GGA-PBEsol run on Li4Cl3Br in C2/m finished: lowest zone-center optical phonon frequency (negative if imaginary) = 93.17 cm-1, mean high-frequency relative permittivity = 3.206, orientationally averaged refractive index in the long-wavelength limit = 1.790
GGA-PBE run on trigonal CaBe2CS in P3m1 finished: lowest zone-center optical phonon frequency (negative if imaginary) = 174.6 cm-1, mean high-frequency relative permittivity = 7.292